Hg4Te3S in P-43m
functional: HSE06
remark: doubtful: it includes the strain energy of another functional's geometry
mixing energy relative to HgTe and HgS in the F-43m structure: 24.36 meV/atom

Hg2TeS in P-4m2
functional: Stillinger-Weber (force field)
mixing energy relative to HgTe and HgS in the F-43m structure: 22.96 meV/atom

Hg4TeS3 in P-43m
functional: LDA
remark: doubtful: it includes the strain energy of another functional's geometry
mixing energy relative to HgTe and HgS in the F-43m structure: 23.76 meV/atom